Simulation summary

Formula	Space group	System	Theory	Remark	Result
InGa2N2As	Cm	-	vdW-DF2	-	density of states within about 0.4 eV of the Fermi level 0.049 states/eV per atom
La2Co5PtAl4	Cmmm	-	DFT (PBEsol)	-	density of states within about 0.4 eV of the Fermi level 0.983 states/eV per atom; spin polarisation near the Fermi level -5.90 %; shear modulus (Hill average) 73.12 GPa; Young's modulus (Hill average) 186.0 GPa; highest zone-centre vibration of the computed cell 411.5 cm⁻¹; largest spin moment on one atom 0.262 μB
YbCo2Ge2	I4/mmm	-	r2SCAN meta-GGA	doubtful	density of states within about 0.4 eV of the Fermi level 2.315 states/eV per atom
BaNi2Pb2O7	I4/mmm	on the lattice of BaNi2Sn2O7	MS0	-	density of states within about 0.4 eV of the Fermi level 0.069 states/eV per atom; spin polarisation near the Fermi level 74.79 %; largest spin moment on one atom 1.704 μB
HfV2Al2In2	Imm2	-	HSE06 hybrid DFT	-	density of states within about 0.4 eV of the Fermi level 0.379 states/eV per atom; shear modulus (Hill average) 66.81 GPa; Young's modulus (Hill average) 170.7 GPa; highest zone-centre vibration of the computed cell 362.0 cm⁻¹; energy of mixing from HfV2In4 and HfV2Al4 in the I4/mmm structure 37.33 meV/atom; Poisson's ratio (Hill average) 0.278
HfNbN2	P-6m2	1 + 1 superlattice	DFT (PBEsol)	-	density of states within about 0.4 eV of the Fermi level 0.346 states/eV per atom; shear modulus (Hill average) 175.6 GPa; Young's modulus (Hill average) 442.1 GPa; highest zone-centre vibration of the computed cell 650.5 cm⁻¹; Drude plasma energy (mean over directions) 4.394 eV; Drude plasma energy (in the basal plane) 3.681 eV
ZrIr2Fe	P4/mmm	-	optB88-vdW	-	density of states within about 0.4 eV of the Fermi level 1.023 states/eV per atom; spin polarisation near the Fermi level -29.22 %; largest spin moment on one atom 1.705 μB
V9Ti2Re	Cmmm	-	DFT (PBEsol)	-	density of states within about 0.4 eV of the Fermi level 1.459 states/eV per atom; shear modulus (Hill average) 41.27 GPa; Young's modulus (Hill average) 115.5 GPa; highest zone-centre vibration of the computed cell 275.2 cm⁻¹; energy of mixing from V3Re and V3Ti in the P4/mmm structure -2.382 meV/atom; Poisson's ratio (Hill average) 0.400
Ti3TaGe2	P2/m	-	HSE12s+SOC	-	density of states within about 0.4 eV of the Fermi level 0.545 states/eV per atom
CuAgP	F-43m	-	optB86b-vdW	-	density of states within about 0.4 eV of the Fermi level 0.427 states/eV per atom
Mg2CaBN3	P6_3/mmc	(0001)-plane biaxial strain: -1%	optB88-vdW	-	density of states within about 0.4 eV of the Fermi level 0.203 states/eV per atom; energy relative to the unstrained cell 1.630 meV/atom; mean in-plane stress, positive in tension -1.846 GPa
NbV5	C2/m	-	r2SCAN meta-GGA	-	density of states within about 0.4 eV of the Fermi level 1.521 states/eV per atom